Calculated properties

compound	space group	case	functional	remark	energy above its best site as an adatom on the terrace [eV]
cubic Pd (palladium)	Fm-3m	cadmium impurity atom on the (111) facet, unreconstructed, with the B step (close-packed, with a triangular microfacet), on the vicinal (332) surface with terraces 12.7 Å wide, one Cd per 8.2 Å of step, with Cd as an adatom on the terrace, in an fcc hollow	DFT-PBEsol	not checked against measurements; on a coarse k-mesh	0.01
cubic Ni (nickel)	Fm-3m	cadmium impurity atom on the (111) facet, unreconstructed, with the A step (close-packed, with a square microfacet), on the vicinal (557) surface with terraces 12.0 Å wide, one Cd per 7.3 Å of step, with Cd as an adatom on the terrace, in an hcp hollow	DFT-PBEsol	not checked against measurements; on a coarse k-mesh	0.01